amorphous multicomponent oxide with In, Ga and Zn cations in a mole ratio of 1:3:6, O atom (bonded to 1 In and 3 Zn; 3.11 Å from the defect) at an O vacancy holding one H (charge +1; as H on metal; the missing O was bonded to 4 Zn; nearest metals Zn at 1.8 Å, Zn at 2.1 Å, Zn at 2.7 Å, Zn at 2.8 Å and Ga at 3.5 Å) | LAK on r²SCAN geometries (remark: such values missed their lab check; a learned potential made the glass; the sign means little, as η is near 1) | ¹⁷O QCC (C_Q) 1.45 MHz